Task: estimate the rev-vdW-DF2 result for a single O adatom on bare tetragonal W2N(001), of the β-Mo2N type (remark: the surface is metastable, as it has a lower form).
Answer: nearest-neighbor W distance at the lowest-energy site 1.72 Å, adatom height at the lowest-energy site, relative to the outermost atom of the clean surface 1.77 Å, Bader charge q in the most favorable site -0.87 e and abs(ms) of the adatom from Hirshfeld partitioning, lowest-energy adsorption site 0.00 μB

Q: What does r²SCAN+rVV10 give for a single Cu adatom on W(110) with Al in a quarter of its top layer (remark: the added element's arrangement is assumed)?
A: The nearest-neighbor W distance at the lowest-energy site is 2.50 Å, the adatom height at the lowest-energy site, relative to the outermost atom of the clean surface is 1.59 Å, the Bader charge q in the most favorable site is -0.30 e and the abs(ms) of the adatom from Hirshfeld partitioning, lowest-energy adsorption site is 0.00 μB.

Task: estimate the r²SCAN+rVV10 result for a single Ru adatom on one layer of pseudomorphic W on Ta(110) (remark: the added element's arrangement is assumed).
Answer: nearest-neighbor W distance at the lowest-energy site 2.38 Å, adatom height at the lowest-energy site, relative to the outermost atom of the clean surface 1.70 Å, Bader charge q in the most favorable site -0.68 e and abs(ms) of the adatom from Hirshfeld partitioning, lowest-energy adsorption site 0.00 μB

Task: estimate the r²SCAN+rVV10 result for an individual copper adatom on a two-monolayer pseudomorphic tungsten film on Mo(110) (remark: the added element's arrangement is assumed).
Answer: nearest-neighbor W distance at the saddle point of the minimum-barrier hop 2.48 Å, hTS of the easiest hop (zero at the clean surface's outermost atom) 2.05 Å, Bader charge at the transition state of the lowest-barrier hop -0.17 e and unsigned Hirshfeld spin moment of the adatom in the transition state for the easiest hop 0.00 μB